crystal & system & functional & remark & result \\
\hline
one Pb atom on free-standing monolayer 1H-WS2 with O in place of one S of the upper face & where it lands from above & r2SCAN+rVV10 & this method missed its lab check & height above the mid-plane of the sheet 3.53 Å \\
one Pb atom on free-standing monolayer 1T-TiS2 with one S vacancy in the upper face & where it lands from below & r2SCAN+rVV10 & this method missed its lab check & height above the mid-plane of the sheet -3.22 Å \\
single Zr atom on freestanding 1T-TiS$_2$ monolayer with one S vacancy in the top S layer & at its adsorption site for approach from above & r2SCAN+rVV10 & this method missed its lab check; the atom pulls one of the sheet's from its place & height above the mid-plane of the sheet 2.34 Å \\
one Ne atom on defective freestanding ML 1H-WSe$_2$ (single Se vacancy in the top plane) & translocation transition state & r2SCAN+rVV10 & bonds of the sheet break open; new bonds form within the sheet & height above the sheet's mid-plane -1.19 Å; in-plane distance from the defect centre 1.42 Å; Bader charge on Ne -0.10 e; shortest distance between the guest Ne and the W atoms of the sheet 2.52 Å; shortest distance between the guest Ne and the Se atoms of the sheet 2.44 Å; mean in-plane displacement of the closest W atoms away from the guest (opening widening) 1.64 Å \\